Ir1 Pd3(100) surface [No. 139], 5.8 Å film; PBEsol; electron work function 5.3 eV
Cr1 Mn1 Ti1 V1(110) surface [No. 99], 4.1 Å film; HSE06; calculated bandgap 0.0 eV
Ag1 Cu4 Sn1 [No. 216], neutral point defect Ag_Cu, 24-atom cell; MS-PBEl; near-Fermi-level density of states (DOS, window half-width ≈ 0.4 eV) 0.361 states/eV per atom
Co6 Ta1 Ti5 [No. 65]; MACE-MPA-0 (machine-learned potential); formation energy from the elements -0.3 eV/atom